First-principles data

According to r2SCAN meta-GGA, Ti6Sn2P (space group P-62m) has a Ti 3d orbital occupancy per atom of 3.0, a normalized first moment of the occupied Ti 3d projected density of states about EF of -1.50 eV, a Sn 5s orbital occupancy per atom of 1.4, a normalized first moment of the occupied Sn 5s projected density of states about EF of -8.15 eV, a Sn 5p orbital occupancy per atom of 3.2 and a normalized first moment of the occupied Sn 5p projected density of states about EF of -2.91 eV.